DFT results

When the reaction Ru(CO)4* → Ru(CO)3* + CO* on Ru(0001) precovered with 7.9 NH per nm² (1.02 nm² cell) is calculated with RPBE//rev-vdW-DF2 (remark: the layer rearranges into a higher form than its reference, and a lower one may exist; the clean surface's value is doubtful; the top lies below the separated reactants or products), the transition-state energy relative to that on the clean surface, both referenced to the gas phase is 1.15 eV.
We ran optB88-vdW//rev-vdW-DF2 on HCOOH* → CHOH* + O* on acac-precovered Mo(110) (2.3 acac/nm²) (1.75 nm² cell, acac: acetylacetonate) (remark: the same calculation in rev-vdW-DF2 missed its lab check on clean surfaces' barriers; the layer has a lower arrangement that the search missed; the clean surface's cell may differ in width) and found that its transition-state energy relative to that on the clean surface, both referenced to the gas phase is 0.19 eV.
When CH3CH2OH* dissociation to CH3CH2O* and H* on the Rh(111) surface with 1.9 preadsorbed EtCp ligands per nm² (1.57 nm² cell) is calculated with r2SCAN+rVV10//rev-vdW-DF2 (remark: the same calculation in rev-vdW-DF2 missed its lab check on clean surfaces' barriers; the slab's lower magnetic state isn't used; it binds differently on the clean surface; the clean surface's cell may differ in width), the transition-state energy relative to that on the clean surface, both referenced to the gas phase is 0.05 eV.
We ran RPBE//rev-vdW-DF2 on the loss of one O atom from adsorbed HCOOH to the Ir(111) surface, leaving CHOH* and O*, at a chlorine precoverage of 7.8 atoms per nm² (1.03 nm² cell) (remark: the layer rearranges into a higher form than its reference, and a lower one may exist; the search may have missed a lower arrangement of the layer; it binds differently on the clean surface) and found that its transition-state energy relative to that on the clean surface, both referenced to the gas phase is 1.51 eV.